Task: estimate the harmonic transition-state theory on rev-vdW-DF2 result for Al(CH3)F2* → Al(CH3)F* + F* on Rh(111) (remark: this method missed its lab check on barriers; the saddle has no imaginary mode on a rigid slab).
Answer: log₁₀ of the forward rate constant k_f (s⁻¹) at 200 °C 1.4, log₁₀ of the forward rate constant k_f (s⁻¹) at 300 °C 3.5, log₁₀ of the forward rate constant k_f (s⁻¹) at 400 °C 5.0, lg(k_rev/s⁻¹) at 300 °C, site-normalised, unit coverages 10.2 and log10 of the reaction probability per gas-surface collision at 300 °C -3.3

Q: What does CCSD(T)//ωB97X-D3(BJ) give for gaseous ZrCl3(SMe) (name: trichloro(methanethiolato)zirconium) (remark: not checked against measurements)?
A: The vertical IE is 9.89 eV, the adiabatic ionisation potential (AIP) is 9.28 eV, the electron affinity (vertical) is 0.91 eV, the EA (adiabatic) is 1.47 eV and the vertical detachment energy (VDE) of the anion is 1.90 eV.

Task: estimate the PBEsol+SOC + Landauer transport result for the BCC W(110) to CsCl-type RuAl(110) contact (bottom-to-top order, 11:6 surface-cell match, maximum strain 0.9%, 9° twist between close-packed rows of successive crystals) (remark: the same calculation in r2SCAN missed its lab check on sharp joins of pure metals; an idealized interface).
Answer: area-normalized resistance 1.59 fΩ m², mean electron reflection probability for incidence from the lower W 50.2 %, R̄ for electrons incident from the upper RuAl 71.2 % and specific Landauer conductance (per unit area) 0.3804 ×10¹⁵ S/m²

Task: estimate the DD-PBE0 result for O at an interstitial site in amorphous In-Ga-Zn oxide (In:Ga:Zn = 1:4:1 at. ratio) (at a site where it rests at charge 0 as a peroxide ion, with O bonded to Ga at 1.85 Å, and O bonded to Ga at 1.87 Å, Ga at 2.26 Å, Fermi level at the conduction band minimum, against ½O2) (remark: a learned potential made the glass; not checked against measurements, and a related check on crystals missed; one site in one model).
Answer: ΔE_f (charge 0) 1.02 eV

Task: estimate the B2GP-PLYP-D3(BJ)//ωB97X-D3(BJ) result for the dissociative (e,2e) reaction of gas-phase WF5 leading to neutral WF4 and the F⁺ ion (remark: not checked against measurements).
Answer: E_th (thermochemical, 0 K) 22.01 eV

Q: What does PBEsol on HSE06+D3(BJ) geometries give for an O dangling bond (backed by one Hf) (charge -1; 2.0 Å into the amorphous HfO2 from the interface; nearest its centre are O at 0.0 Å, Hf at 1.9 Å and Hf at 2.1 Å) in a stack of a-HfO2 on monolayer MoS2 (remark: atoms' shifts narrowly missed their lab check; one small model of the interface)?
A: The defect-induced initial-state Hf 4f binding-energy shift for one atom 3.6 Å from the defect center (higher-valued of 2 site types at that distance) is -0.06 eV, the initial-state S 2p binding energy shift due to the defect, for a single atom 3.9 Å from the defect centre is -0.08 eV, the initial-state Hf 4f binding energy shift due to the defect, for a single atom 3.9 Å from the defect centre is -0.13 eV and the initial-state O 1s binding energy shift due to the defect, for a single atom 4.0 Å from the defect centre is -0.20 eV.

Q: What does binary-encounter-Bethe (BEB) theory on Hartree-Fock orbitals with an ωB97M-V threshold give for gaseous GaCl2(PH3) (name: dichloro(phosphine)gallium) (remark: not checked against measurements)?
A: The total electron impact ionisation cross-section at 10 eV is 0.283 Å², the total electron impact ionisation cross-section at 12 eV is 0.647 Å², the total electron impact ionisation cross-section at 15 eV is 2.47 Å², the total electron impact ionisation cross-section at 20 eV is 5.83 Å², the total electron impact ionisation cross-section at 30 eV is 10.1 Å² and the total electron impact ionisation cross-section at 50 eV is 13.4 Å².

Task: estimate the transition-state theory on optB88-vdW//r2SCAN+rVV10 result for bis(cyclopentadienyl)dihydridomolybdenum adsorbed on a full inhibitor layer of aniline (bound by aniline → C6H6N* + ½ H2; 4.5 per nm²), less one molecule per cell, on bare TiN(100) (1.78 nm² cell) (remark: not checked against measurements; with estimated vibrations).
Answer: log10 of the molecular desorption rate constant in s⁻¹ at 150 °C 9.9, log10 of the molecular desorption rate constant in s⁻¹ at 250 °C 11.2 and log10 of the molecular desorption rate constant in s⁻¹ at 350 °C 12.2

Q: What does harmonic transition-state theory on rev-vdW-DF2 give for the reaction Al(CH3CH(CH2)CH3)2(CH3)* → Al(CH3CH(CH2)CH3)(CH3)* + CH3CH(CH2)CH3* on Al-terminated Al3Ti(110) (remark: this method missed its lab check on barriers)?
A: The log₁₀ of the forward rate constant k_f (s⁻¹) at 200 °C is 9.5, the log₁₀ of the forward rate constant k_f (s⁻¹) at 300 °C is 10.0, the log₁₀ of the forward rate constant k_f (s⁻¹) at 400 °C is 10.4, the lg(k_rev/s⁻¹) at 300 °C, site-normalised, unit coverages is 6.4 and the log10 of the reaction probability per gas-surface collision at 300 °C is -0.7.

Q: What does HSE06+rVV10 on r2SCAN+rVV10 geometries give for single Ni atom on freestanding 1T-PtSe2 monolayer with one Se vacancy in the top Se layer (remark: not checked against measurements; this method shows no barrier at that structure)?
A: The permeation barrier through the sheet from the lower side, relative to the adsorption site where the atom lands is -0.03 eV.

Task: estimate the r2SCAN + Landauer transport result for the asymmetric 61.9° grain boundary (1 -5 5)/(-7 -1 1) (Σ17) in fluorite AuAl2 (remark: this method missed its lab check on pure metals' clean boundaries).
Answer: area-normalized resistance 1.29 fΩ m², average reflection probability R for electrons incident from the (1 -5 5) grain 48.3 %, average reflection probability R for electrons incident from the (-7 -1 1) grain 49.0 % and specific Landauer conductance (per unit area) 0.3764 ×10¹⁵ S/m²

Q: What does scalar-relativistic r2SCAN give for a free pair of neutral nitrogen and gallium atoms (lowest electronic state found, unrestricted calculation)?
A: The expectation value of the total spin-squared operator S² at r = 0.9 Å is 0.00, the expectation value of the total spin-squared operator S² at r = 1 Å is 0.00, the expectation value of the total spin-squared operator S² at r = 1.1 Å is 0.00, the expectation value of the total spin-squared operator S² at r = 1.2 Å is 0.00, the expectation value of the total spin-squared operator S² at r = 1.3 Å is 0.00 and the expectation value of the total spin-squared operator S² at r = 1.4 Å is 0.07.

Task: estimate the ωB97M-V/C-PCM//B3LYP-D4 result for Si-Si oxidation in the SiH(SiH3)F-SiH3 silicon cluster model by H2O2(aq) (extra explicit H2O: 3, etchant: 1 mol/L, reaction type: multistep oxidation) (remark: this method missed its lab check).
Answer: ΔG‡(25 °C, largest rise from reactants or any earlier minimum) 83.8 kJ mol⁻¹ and log10 of the Eyring rate constant per bond (s⁻¹) at 25 °C and 1 M etchant -1.9

Task: estimate the HSE06 result for an O vacancy occupied by two H in amorphous InGaZnO4 (remark: a learned potential made the glass; not checked against measurements).
Answer: site-to-site standard deviation of the lowest single-hop barrier from two metal-bound H atoms to one metal-bound H and a hydroxyl group in charge state 0 0.34 eV and σ(E_a,min) over sites for a single metal-to-metal H hop, q = 0 0.47 eV

Task: estimate the transition-state theory on HSE06-D3(BJ)//r2SCAN+rVV10 result for the reaction Sn (second layer) + Si (top layer) → Sn (top layer) + Si (second layer) (direct exchange between the top two layers; the two bonded atoms swap places directly, with no adatom or vacancy to help) on Cl/Si(001)-(2×1) with ε∥ = −3.0% (cell cross-section 2.22 nm² parallel to the surface) (remark: not checked against measurements).
Answer: log10[k(400 °C)/s⁻¹] -5.4, log10[k(600 °C)/s⁻¹] -1.1, log10[k(800 °C)/s⁻¹] 1.7 and log10[k(1000 °C)/s⁻¹] 3.6

Task: estimate the transition-state theory with Eckart tunneling on PBE0-D3(BJ)//ωB97X-D3(BJ) result for the gas-phase reaction Si(CH3)3(OCH3) + cyclo[OSiH2OSiH2OSiH2] → Si(CH3)3(OSiH2OSiH2OSiH2OCH3) (second reactant: a molecular model of a siloxane ring of three Si; surface modeled: silica) (remark: not checked against measurements).
Answer: log10 of the high-pressure-limit rate constant (cm³ molecule⁻¹ s⁻¹) at 100 °C -29.8, log10 of the high-pressure-limit rate constant (cm³ molecule⁻¹ s⁻¹) at 200 °C -27.0, log10 of the high-pressure-limit rate constant (cm³ molecule⁻¹ s⁻¹) at 300 °C -25.0 and log10 of the high-pressure-limit rate constant (cm³ molecule⁻¹ s⁻¹) at 400 °C -23.7

Task: estimate the HSE06 on r2SCAN geometries result for an In atom (neighbours O at 2.11, 2.11, 2.18, 2.21 and 2.31 Å; nearest metal Zn at 3.07 Å; 1.97 Å from the defect) with the most spin in its sphere at an O vacancy (charge +1; the missing O was bonded to 3 In; nearest metals In at 2.0 Å, In at 2.1 Å, In at 2.3 Å, In at 3.3 Å and Ga at 3.6 Å) in amorphous phase of In-Ga-Zn-O with 3:1:1 cation stoichiometry (remark: not checked against measurements; a learned potential made the glass; it may ionize in a larger cell; this method's Ga and In couplings were 30 to 70% too small in two measured radicals; the isotropic part lacks core polarization; this form is never the stable one in HSE06).
Answer: isotropic hyperfine interaction with the indium-115 nucleus 1376 MHz, ¹¹⁵In A-tensor principal value (smallest by absolute value) 1333 MHz, principal ¹¹⁵In hyperfine coupling constant of intermediate magnitude 1339 MHz and ¹¹⁵In hyperfine coupling tensor principal component (largest in magnitude) 1456 MHz

Task: estimate the B2GP-PLYP-D3(BJ)//ωB97X-D3(BJ) result for gaseous Nb(NH2)2 (name: diamidoniobium) (remark: not checked against measurements; spin-contaminated).
Answer: electron affinity (vertical) 0.23 eV, EA (adiabatic) 0.34 eV and vertical detachment energy (VDE) of the anion 0.32 eV

Task: estimate the ωB97X-D3(BJ) result for gaseous butyrolactone⁺ (doublet, cation of: γ-butyrolactone).
Answer: maximum Hirshfeld spin population ρ_s(O) 0.79, Hirshfeld ρ_spin(C not bonded to H) 0.05, minimum Hirshfeld spin population on a single CH2 group 0.00 and max Hirshfeld ρ_spin on one CH2 group 0.09

Q: What does ωB97M-V//r2SCAN+rVV10 give for the reaction OH* + benzotriazole → C6H4N3* + H2O on amorphous HfO2 with 6.7 OH/nm² (cell footprint 1.19 nm²) (remark: not checked against measurements; one patch of a glass that a learned potential made; other bonds change too)?
A: The reaction energy to the adsorbed products, relative to the separated reactants is -1.13 eV, the reaction energy to the fully separated products, referenced to the separated reactants is 0.67 eV and the energy cost of desorbing the volatile by-product is 1.81 eV.

Task: estimate the r2SCAN+rVV10 result for a Ru atom (in C5H5Ru; bonded to 5 C, and to 3 O of the surface) of the adsorbed product of the step O-H* + RuCp2 → O-Ru(C5H5)* + CpH on hydroxylated α-Al2O3(0001) surface with 15.3 bridging OH groups per nm² (coverage = 0.73/nm2) (remark: the product may have lower forms).
Answer: shortest Ru–C bond 2.09 Å, longest Ru–C bond 2.15 Å, shortest adsorbate–surface Ru–O distance 2.07 Å, longest Ru–O(surf) bond length 2.24 Å and perpendicular height above the outermost heavy atom of the adsorbate-free substrate 1.6 Å

Q: What does HSE06+rVV10 on r2SCAN+rVV10 geometries give for Ta single atom on free-standing 1L 1H-MoS2 with three S column vacancies about one ring (adsorbed state, 75-atom supercell of the sheet)?
A: The HOMO energy relative to the vacuum level on the atom's side is -5.79 eV and the LUMO energy relative to the vacuum level on the atom's side is -4.86 eV.

Q: What does harmonic transition-state theory on RPBE//rev-vdW-DF2 give for the reaction Ir(EtCp)(cod)* → Ir(cyclo[C(CHCH3)CHCHCHCH])(cod)* + H* on Ir(111) precovered with 7.4 O per nm² (1.61 nm² cell, cod: 1,5-cyclooctadiene) (remark: may be too fast, as any rise to the separated fragments isn't counted)?
A: The log10 of the reactive sticking probability at 300 °C, assuming no blocking by the layer is -19.1.

Q: What does rev-vdW-DF2 give for the surface reaction CH3C(CH2)N(a) → CH3C(CH)N(a) + H(a) on the Si termination of hexagonal MoSi2(10-11) (remark: this method missed its lab check)?
A: The transition-state energy relative to the adsorbed reactant is 0.91 eV.